First-principles data

formula	case	functional	remark	result
gaseous BiF	-	PBE0-D3(BJ)	spin-orbit coupling is treated only roughly	coordination bond length Bi-F, central atom to ligand 2.021 Å; q_IAO of the central Bi 0.59 e; q(Bi) of the central atom from Bader analysis 0.69 e
gaseous BiF3	name: bismuth trifluoride	ωB97X-D3(BJ)	-	centre-to-ligand Bi–F distance 1.987 Å; F–Bi–F valence angle 95 degrees
gaseous BiF3⁻	doublet, anion of: bismuth trifluoride	ωB97X-D3(BJ)	-	centre-to-ligand Bi–F distance 2.168 Å; smallest F–Bi–F bond angle 119 degrees; max. bond angle F-Bi-F 122 degrees
gaseous BiF⁻	doublet, anion of: bismuth monofluoride	ωB97X-D3(BJ)	-	Bi–F distance 2.121 Å